Relaxed structures from a DFT study of B on Si's site next to Ga on Si's site in SiC (P63mc); 4H polytype

They can include metastable forms, forms that only their symmetry keeps from distorting, and reference structures, such as a clean host or a free molecule. Many lattices were held, and may come from another functional. Learned potentials proposed many of the starting structures, and made any amorphous part.

A supercell with the defect (1 B, 48 C, 1 Ga and 46 Si atoms), relaxed in r2SCAN:
96
Lattice="9.2337 5.3311 0 -9.2337 5.3311 0 0 5.3311 10.0772" pbc="T T T"
Si 0.009 5.327 -0.001
Si 3.104 5.327 0.035
Si 6.118 5.313 0.013
Si 9.223 5.329 0.004
C -1.461 2.686 1.848
C 4.529 8.031 1.844
C 1.554 2.668 1.889
C 6.007 5.083 1.891
C -6.155 5.347 1.885
C -3.077 5.321 1.887
C 0.031 5.327 1.891
C 3.186 5.281 1.94
C -4.594 7.969 1.868
C -1.529 7.971 1.885
C 1.535 7.989 1.889
C -0.031 10.656 1.895
Si 0.008 1.786 2.519
Si -4.628 4.447 2.521
Si -1.522 4.439 2.523
Si 1.585 4.445 2.532
Si -3.066 7.123 2.529
Si 0.006 7.105 2.527
Si 3.081 7.108 2.525
Ga 6.133 7.126 2.543
Si -6.155 7.151 2.535
Si -1.582 9.752 2.54
Si 1.522 9.779 2.528
B 4.6 4.646 2.601
C -4.622 9.797 4.291
C -1.539 4.437 4.414
C 1.538 4.44 4.421
C -6.156 7.113 4.413
C -3.074 7.108 4.412
C 0.001 7.105 4.418
C 3.077 7.114 4.413
C -1.541 9.767 4.425
C 1.538 9.775 4.415
C 4.616 9.77 4.412
C 0.001 12.437 4.413
C 6.152 7.101 4.516
Si -3.078 5.329 5.035
Si 0 5.326 5.042
Si 3.09 5.328 5.012
Si -7.698 7.996 5.043
Si -4.613 8.029 4.995
Si -1.538 7.993 5.047
Si 1.543 7.996 5.04
Si -3.092 10.654 5.034
Si -0.002 10.664 5.039
Si 3.081 10.663 5.037
Si 4.618 7.989 5.053
Si 7.694 7.986 5.051
C -0.003 5.33 6.932
C -4.618 8.009 6.9
C -1.54 7.99 6.934
C 1.54 7.998 6.925
C 4.607 8.001 6.939
C -3.085 10.647 6.93
C -6.153 10.664 6.91
C 0.001 10.662 6.927
C 3.077 10.664 6.923
C 6.153 10.661 6.921
C -1.531 13.328 6.937
C 1.537 13.325 6.928
Si -6.159 8.892 7.542
Si 6.156 8.883 7.547
Si 4.613 11.559 7.544
Si -1.547 6.213 7.567
Si 1.538 6.22 7.551
Si -3.082 8.883 7.559
Si 0.002 8.885 7.553
Si 3.075 8.892 7.562
Si -1.542 11.547 7.553
Si 1.543 11.549 7.565
Si -4.618 11.552 7.551
Si 0.002 14.216 7.563
C -6.165 8.897 9.431
C 0.006 8.887 9.439
C 6.158 8.874 9.434
C 4.612 11.56 9.441
C -1.559 6.208 9.472
C 1.531 6.223 9.452
C -3.08 8.883 9.453
C 3.078 8.892 9.455
C -1.536 11.546 9.452
C 1.553 11.546 9.469
C -4.618 11.553 9.454
C 0 14.215 9.457
Si -4.632 8.008 10.067
Si -1.533 7.999 10.072
Si 1.541 8.001 10.075
Si 4.62 8.016 10.069
Si -6.161 10.669 10.069
Si -3.078 10.66 10.073
Si -1.538 13.323 10.071
Si 1.542 13.328 10.075

A supercell with the defect (1 B, 48 C, 1 Ga and 46 Si atoms), relaxed in HSE06:
96
Lattice="9.2337 5.3311 0 -9.2337 5.3311 0 0 5.3311 10.0772" pbc="T T T"
Si 0.01 5.325 -0.001
Si 3.103 5.327 0.037
Si 6.111 5.305 0.002
Si 9.222 5.327 0.004
C -1.462 2.683 1.848
C -4.575 7.949 1.85
C 4.527 8.03 1.843
C 1.555 2.67 1.89
C 5.98 5.024 1.886
C -3.075 5.32 1.886
C 0.033 5.328 1.892
C 3.183 5.285 1.946
C -6.151 5.354 1.884
C -1.521 7.968 1.884
C 1.537 7.993 1.89
C -0.036 10.656 1.896
Si 0.009 1.784 2.519
Si -4.627 4.448 2.519
Si -1.517 4.439 2.522
Si 1.584 4.445 2.534
Si -3.046 7.113 2.53
Si 0.013 7.102 2.526
Si 3.078 7.11 2.526
Si -6.159 7.152 2.537
Si -1.58 9.74 2.545
Si 1.522 9.779 2.527
B 4.587 4.687 2.623
Ga 6.132 7.154 2.554
C -4.626 9.803 4.293
C -1.538 4.438 4.414
C 1.537 4.441 4.423
C -6.155 7.116 4.413
C -3.073 7.11 4.411
C 0.002 7.107 4.419
C 3.076 7.117 4.415
C -1.542 9.767 4.428
C 1.538 9.778 4.415
C 4.616 9.771 4.412
C 0.002 12.438 4.413
C 6.153 7.101 4.52
Si -3.079 5.33 5.033
Si -0.001 5.328 5.043
Si 3.085 5.333 5.015
Si -7.698 7.998 5.043
Si -4.614 8.033 4.992
Si -1.537 7.993 5.049
Si 1.542 7.999 5.04
Si -3.093 10.655 5.036
Si -0.002 10.665 5.039
Si 3.08 10.665 5.035
Si 4.615 7.992 5.054
Si 7.696 7.988 5.052
C -0.004 5.331 6.934
C -4.618 8.011 6.897
C -1.54 7.99 6.936
C 1.539 7.999 6.926
C 4.606 8.002 6.94
C -3.085 10.648 6.931
C -6.155 10.666 6.912
C 0.001 10.663 6.928
C 3.076 10.666 6.921
C 6.152 10.662 6.92
C -1.529 13.328 6.936
C 1.538 13.325 6.929
Si -6.159 8.893 7.541
Si 6.158 8.883 7.541
Si -4.619 11.552 7.549
Si 4.612 11.56 7.541
Si -1.548 6.213 7.568
Si 1.537 6.222 7.552
Si -3.082 8.883 7.559
Si 0.001 8.886 7.554
Si 3.074 8.894 7.561
Si -1.542 11.547 7.553
Si 1.543 11.55 7.565
Si 0.002 14.217 7.563
C -6.165 8.897 9.431
C 0.006 8.886 9.44
C 6.162 8.871 9.426
C 4.61 11.559 9.44
C -1.563 6.205 9.477
C 1.53 6.223 9.453
C -3.08 8.882 9.453
C 3.079 8.892 9.456
C -1.535 11.544 9.452
C 1.553 11.546 9.471
C -4.618 11.551 9.452
C 0.002 14.215 9.457
Si 4.624 8.014 10.048
Si -4.632 8.007 10.065
Si -1.533 7.997 10.071
Si 1.541 8 10.075
Si -6.16 10.668 10.067
Si -3.076 10.658 10.071
Si -1.534 13.32 10.068
Si 1.543 13.328 10.075

A supercell with the defect (1 B, 48 C, 1 Ga and 46 Si atoms), relaxed in PBEsol:
96
Lattice="9.2337 5.3311 0 -9.2337 5.3311 0 0 5.3311 10.0772" pbc="T T T"
Si 4.617 2.695 0.017
Si 3.101 5.327 0.039
Si 6.122 5.318 0.02
Si 9.224 5.331 0.003
Si 1.542 7.998 -0.001
C -1.465 2.685 1.849
C 4.536 8.026 1.847
C 1.555 2.668 1.888
C 6.013 5.095 1.892
C -3.081 5.334 1.89
C 0.027 5.326 1.89
C 3.193 5.268 1.939
C -6.154 5.355 1.888
C -1.531 7.973 1.885
C 1.538 7.986 1.891
C -4.599 8.07 1.908
C -0.027 10.656 1.894
Si 0.009 1.788 2.52
Si -4.629 4.448 2.523
Si -1.532 4.444 2.524
Si 1.584 4.447 2.528
Si -3.086 7.142 2.528
Si 0.003 7.107 2.527
Si 3.084 7.094 2.523
Ga 6.132 7.111 2.537
Si -6.142 7.161 2.533
Si -1.584 9.76 2.536
Si 1.528 9.781 2.527
B 4.596 4.547 2.569
C -4.621 9.782 4.28
C -1.54 4.434 4.414
C 1.538 4.438 4.418
C -6.155 7.11 4.414
C -3.075 7.106 4.414
C 0.001 7.103 4.417
C 3.078 7.108 4.411
C -1.54 9.765 4.423
C 1.54 9.773 4.414
C 4.616 9.767 4.412
C 0.002 12.435 4.412
C 6.151 7.097 4.505
Si -3.078 5.327 5.036
Si 0.001 5.323 5.042
Si 3.099 5.318 5.008
Si -7.695 7.993 5.043
Si -4.613 8.026 5.003
Si -1.538 7.99 5.047
Si 1.545 7.991 5.039
Si 7.695 7.982 5.049
Si -3.098 10.644 5.028
Si -0.001 10.66 5.039
Si 3.082 10.66 5.038
Si 4.618 7.985 5.052
C -0.004 5.329 6.931
C -4.618 8.007 6.905
C -1.54 7.99 6.934
C 1.541 7.997 6.924
C 4.606 8.001 6.938
C -3.088 10.647 6.927
C -6.151 10.663 6.909
C 0.001 10.662 6.926
C 3.077 10.663 6.923
C 6.153 10.66 6.922
C -1.533 13.327 6.935
C 1.537 13.324 6.929
Si 1.54 6.218 7.549
Si -6.158 8.892 7.544
Si 6.154 8.883 7.548
Si 4.614 11.558 7.547
Si -1.547 6.213 7.567
Si -3.082 8.883 7.56
Si 0.002 8.884 7.551
Si 3.075 8.89 7.563
Si -1.544 11.545 7.551
Si 1.543 11.548 7.566
Si -4.618 11.554 7.557
Si 0.002 14.215 7.562
C 1.532 6.224 9.45
C -6.165 8.899 9.433
C 0.006 8.889 9.437
C 6.157 8.877 9.436
C 4.612 11.559 9.442
C -1.558 6.211 9.471
C -3.081 8.887 9.454
C 3.077 8.893 9.455
C -1.537 11.547 9.451
C 1.553 11.547 9.469
C -4.619 11.564 9.462
C 0 14.217 9.456
Si -4.631 8.008 10.068
Si -1.534 8.002 10.071
Si 1.541 8.003 10.074
Si -6.159 10.673 10.072
Si -3.081 10.666 10.076
Si 0.006 10.66 10.075
Si -1.54 13.327 10.072

A supercell with the defect (1 B, 48 C, 1 Ga and 46 Si atoms), relaxed in RPBE:
96
Lattice="9.2337 5.3311 0 -9.2337 5.3311 0 0 5.3311 10.0772" pbc="T T T"
Si 4.618 2.693 0.013
Si 3.101 5.327 0.038
Si 6.121 5.316 0.015
Si 9.224 5.331 0.003
C -1.458 2.689 1.846
C 4.529 8.03 1.844
C 1.556 2.668 1.888
C 6.011 5.08 1.888
C -3.081 5.333 1.89
C 0.028 5.327 1.89
C 3.19 5.27 1.939
C -6.154 5.356 1.888
C -1.531 7.972 1.885
C 1.536 7.988 1.89
C -4.598 8.057 1.902
C -0.027 10.656 1.895
Si 0.011 1.788 2.519
Si -4.629 4.449 2.522
Si -1.529 4.445 2.524
Si 1.584 4.447 2.529
Si -3.083 7.138 2.529
Si 0.004 7.107 2.528
Si 3.082 7.096 2.523
Ga 6.133 7.116 2.538
Si -6.144 7.16 2.534
Si -1.581 9.757 2.537
Si 1.527 9.78 2.527
B 4.595 4.557 2.574
C -4.622 9.783 4.282
C -1.54 4.435 4.414
C 1.537 4.438 4.418
C -6.155 7.111 4.415
C -3.075 7.106 4.414
C 0.001 7.104 4.417
C 3.078 7.109 4.411
C -1.54 9.766 4.423
C 1.539 9.773 4.414
C 4.616 9.767 4.412
C 0.002 12.436 4.411
C 6.151 7.096 4.514
Si -3.078 5.327 5.036
Si 0 5.324 5.042
Si 3.097 5.32 5.008
Si -7.696 7.994 5.042
Si -4.613 8.026 5.003
Si -1.538 7.99 5.047
Si 1.544 7.992 5.039
Si -3.097 10.644 5.031
Si -0.001 10.661 5.038
Si 3.081 10.661 5.038
Si 4.617 7.986 5.053
Si 7.695 7.983 5.05
C -0.004 5.33 6.931
C -4.618 8.007 6.904
C -1.54 7.99 6.935
C 1.541 7.997 6.924
C 4.606 8.001 6.939
C -3.087 10.646 6.929
C -6.151 10.664 6.909
C 0.001 10.662 6.926
C 3.077 10.663 6.923
C 6.152 10.66 6.923
C -1.532 13.327 6.936
C 1.537 13.324 6.929
Si 1.54 6.219 7.55
Si -6.158 8.892 7.543
Si 6.155 8.883 7.548
Si 4.613 11.558 7.546
Si -1.547 6.213 7.567
Si -3.082 8.882 7.561
Si 0.002 8.885 7.551
Si 3.075 8.891 7.564
Si -1.544 11.545 7.552
Si 1.543 11.549 7.565
Si -4.618 11.554 7.557
Si 0.002 14.216 7.563
C 1.532 6.224 9.45
C -6.165 8.899 9.432
C 0.007 8.889 9.437
C 6.157 8.875 9.435
C 4.612 11.559 9.442
C -1.558 6.21 9.471
C -3.081 8.886 9.454
C 3.077 8.893 9.455
C -1.537 11.547 9.451
C 1.553 11.548 9.469
C -4.619 11.563 9.461
C 0 14.217 9.456
Si -4.632 8.009 10.066
Si -1.533 8.002 10.07
Si 1.541 8.003 10.074
Si -6.16 10.672 10.071
Si -3.08 10.665 10.075
Si 0.007 10.66 10.075
Si -1.539 13.326 10.071
Si 1.542 13.329 10.076
